Computed values

cubic rhodium silicide [P213, No. 198], off-stoichiometric, +0.2 at.% Si / r2SCAN + dilute-defect thermodynamics (remark: this method missed its lab check on diffusion in compounds; a lower path may exist) / Arrhenius activation energy of Si antisite-vacancy pair diffusion at 300 °C, including defect formation and migration: 4.33 eV / effective activation energy for divacancy-mediated diffusion at 300 °C (formation + migration): 3.42 eV
orthorhombic titanium monosilicide [Pnma, No. 62], off-stoichiometric, +0.2 at.% Si / PBEsol + dilute-defect thermodynamics (remark: the same calculation in r2SCAN missed its lab check on diffusion in compounds; a lower path may exist) / Q_eff ∥ a (300 °C, Si antisite-vacancy pair, formation + migration): 3.85 eV / Q_eff ∥ a (300 °C, Ti antisite-vacancy pair, formation + migration): 12.90 eV
hexagonal palladium silicide [P-62m, No. 189], off-stoichiometric, +0.2 at.% Pd / RPBE + dilute-defect thermodynamics (remark: the same calculation in r2SCAN missed its lab check on diffusion in compounds; a lower path may exist; the crystal distorts easily, so it may depend on the cell) / effective activation energy for diffusion along c via the Si antisite-vacancy pair at 300 °C (formation + migration): 5.32 eV